First-principles data

- monoclinic zirconium oxide, pair made of a germanium-on-zirconium substitution and a fluorine-on-oxygen substitution, charge 0, spin 1/2, on the O site with 3 Zr at a mean 2.09 Å, about C1 symmetry, nucleus: O with 1 Ge at 1.92 Å and 2 Zr at 2.09 to 2.11 Å, 1.92 Å from the atom with the most spin: r2SCAN on HSE06 geometries (remark: this charge is never the stable one; in a test radical the isotropic part was over 25% off the all-electron value) isotropic ¹⁷O hyperfine coupling a -38.3 MHz, axial ¹⁷O hyperfine coupling b (A∥ = a + 2b) -12.9 MHz
- Ir(111) (clean surface), ordered monolayer of the thiol C11H24S (R-SH → RS* + ½ H2, R = undecyl): BEEF-vdW on rev-vdW-DF2 geometries (remark: not checked against measurements; a thicker slab probably binds a little more strongly; a small difference, which magnifies errors) reaction energy per added molecule (on going from 3.93 to 4.49 per nm², negative if favourable) -1.7 eV, reaction energy per added molecule (on going from 4.49 to 5.24 per nm², negative if favourable) -2.3 eV
- ordered Hf₀.₅Zr₀.₅O₂ (space group Pc), aluminum-on-zirconium substitution, net spin 1 μB at charge 0 and 0 μB at charge -1: DD-r2SCAN (remark: the same atoms are lower as another defect; such values missed their lab check) emission width at 0 K (electron capture at charge 0) 0.58 eV
- adsorbate-free Cu (111) facet, surface Cu atom (bonded to 9 Cu, and to Cl of the adsorbate; level with the adsorbate-free surface's top heavy atom; one of 9 alike) beside reacted BiCl3 (split into Bi (on Cu) and 3 × Cl (on Cu)), coverage 1.14 per nm²: r2SCAN+rVV10 (remark: other products may be lower) shortest bond length Cu-Cu 2.47 Å, longest bond length Cu-Cu 2.58 Å, bond length Cu-Cl (to the adsorbate) 2.37 Å
- β-gallia (space group C2/m), pair made of a tin-on-gallium substitution and a carbon-on-oxygen substitution, charge +1, on the O site with 3 Ga at 1.84 to 1.94 Å and the Ga site with 6 O at 1.94 to 2.07 Å, atom: Ga with 3 O at 1.85 to 1.89 Å and 1 C at 1.94 Å, 1.9 Å from the defect: PBEsol ΔSCF on r2SCAN geometries (remark: such values missed their lab check, which had only other elements) core-level Ga 2p binding-energy shift (relative to the same site in the perfect crystal) -0.12 eV, core-level Ga 2p binding-energy shift (relative to the mean over Ga's sites in the perfect crystal) -0.05 eV
- gaseous VCp(OH), name: (cyclopentadienyl)(hydroxo)vanadium: PBE0-D3(BJ)//ωB97X-D3(BJ) (remark: not checked against measurements) vertical ionization energy 7.02 eV, adiabatic ionization energy 6.87 eV
- hexagonal boron nitride, silicon-on-boron substitution, at the measured lattice, charge 0, spin 1/2, about C3v symmetry, nucleus: B with 3 N at 1.45 Å, 3.28 Å from the atom with the most spin, mean of 3 alike: HSE06 (remark: in a test radical the isotropic part was over 25% off the all-electron value) isotropic ¹¹B hyperfine coupling a -1.28 MHz, axial ¹¹B hyperfine coupling b (A∥ = a + 2b) 1.00 MHz
- a-In–Ga–Zn–O with cation ratio In:Ga:Zn = 5:1:6, Zn atom (bonded to 3 O and 1 H; to 4 O without the defect; 1.74 Å from the defect) at an O vacancy holding two H (charge +2; as one H on metal and a hydroxyl; the missing O was bonded to 4 Zn; nearest metals Zn at 1.9 Å, Zn at 1.9 Å, Zn at 2.0 Å, Zn at 2.0 Å and Ga at 3.6 Å): HSE06 on r2SCAN geometries (remark: such values missed their lab check; a learned potential made the glass) quadrupole coupling C_Q of ⁶⁷Zn -21.7 MHz
- AlSb (F-43m) with Sn on 1.56% of the Al sites (2.7×10²⁰ cm⁻³), periodic array of neutral dopants, at the undoped r2SCAN+rVV10 lattice, no spin-orbit coupling: LAK on r2SCAN geometries (remark: not checked against measurements) share of the conduction band edge on Sn 8.8 %, spin splitting of the conduction band edge (minority minus majority) -0.084 eV
- adsorbate-free Pd (111) facet, surface Pd atom (bonded to 9 Pd, and to 2 C of the adsorbate; 0.2 Å above the adsorbate-free surface's top heavy atom) beside intact adsorbed hexafluoroacetylacetone (enol), coverage 0.95 per nm²: RPBE ΔSCF on r2SCAN+rVV10 geometries (remark: its lab check passed, but had no case like this) core-level Pd 3d5/2 binding energy (from the Fermi level, calibrated to one measured line) 335.84 eV, core-level Pd 3d5/2 binding-energy shift (relative to the substrate's own line) 0.76 eV
- amorphous TaC with one added K atom, relaxed from the largest voids, mean over sites: RPBE on r2SCAN geometries (remark: the same calculation in r2SCAN missed its lab check; a learned potential made the glass; an estimate, as the glass settled further at some sites; the glass settled further at some sites; other atoms move most in some hops; single hops understate the barrier to diffusion) solution energy at the easiest hop's saddle (against bulk K) 4.69 eV
- adsorbate-free Mo (110) facet, N atom (in C10H24N3W; bonded to C and W, and to 2 Mo of the surface) of reacted W(NtBu)2(NMe2)2 (split into C10H24N3W (on Mo) and C2H6N (on Mo)), coverage 0.65 per nm²: RPBE ΔSCF on r2SCAN+rVV10 geometries (remark: its lab check passed, but had no case like this; other products may be lower) core-level N 1s binding energy (from the Fermi level, calibrated to one measured line) 397.70 eV